Formula; Space group; Case; Theory; Remark; Result
(1 1 0) NbNi surface; P4/mmm, No. 123; 13.4 Å slab; DFT-LDA; -; work function 4.35 eV
Pb₂CdSnTe₄; R3m, No. 160; -; MS1; -; theoretical band gap 0.16 eV
La₃GaO; C2/m, No. 12; -; GGA-PBEsol; -; Debye temperature derived from elastic moduli 189.5 K
(1 0 0) Pd₃Sn surface; I4/mmm, No. 139; 4.1 Å slab; HSEsol; -; theoretical band gap 0.00 eV
CdGa₅Al₅O₁₆; Cm, No. 8; Sn dopant on a Ga site (site 3 of 4), 1-in-5 replacement; r2SCAN meta-GGA; -; substitution energy E_sub 3.16 eV
(1 1 0) MoPt₄ surface; I4/mmm, No. 139; 7.7 Å slab; GGA-PBEsol; -; surface energy γ 2.53 J/m^2
NbIrCo₄; F4̄3m, No. 216; neutral N at an interstitial site, 24-site supercell, all Δμ = 0 relative to the elemental phases; PET-OMat-S (machine-learned potential); -; energy of formation 1.07 eV
H₃CdSI₃; P1, No. 1; -; r2SCAN+rVV10; doubtful: it includes the strain energy of another functional's geometry; formation energy per atom -0.47 eV atom⁻¹